α-quartz SiO2(10-10) with 7.6 vicinal silanols per nm², surface O atom (bonded to Si, and to Si of the adsorbate; accepting an H bond from O; 0.2 Å below the adsorbate-free surface's top heavy atom) beside the adsorbed product of the step O-H* + SiMe3(NMe2) → O-SiMe3* + HNMe2, coverage 0.76 per nm² | r²SCAN on r²SCAN+rVV10 geometries (remark: the product may have lower forms) | Bader charge of O (ground state): -1.62 e | Bader charge of O (with the core hole, counting its charge): -0.93 e
alpha-Al2O3 in R-3c, rhombohedral, Zn substitutional on Al next to H at an interstitial site, charge state 0 | DFT-r2SCAN | Bader charge of O (one atom 3.7 Å from the defect's centre): -1.68 e | Bader charge of O (one atom 4.8 Å from the defect's centre): -1.68 e | Bader charge of O (one atom 5.0 Å from the defect's centre): -1.68 e
monoclinic HfO2, Hg substitutional on Hf, charge state -2 | DFT-r2SCAN | Bader charge of O (mean over 2 atoms 2.2 Å from the defect's centre): -1.22 e | Bader charge of O (one atom 2.3 Å from the defect's centre): -1.28 e | Bader charge of O (mean over 2 atoms 2.4 Å from the defect's centre): -1.27 e | Bader charge of O (mean over 2 atoms 2.5 Å from the defect's centre): -1.31 e | Bader charge of Hf (one atom 3.3 Å from the defect's centre): 2.63 e | Bader charge of Hf (mean over 2 atoms 3.4 Å from the defect's centre): 2.65 e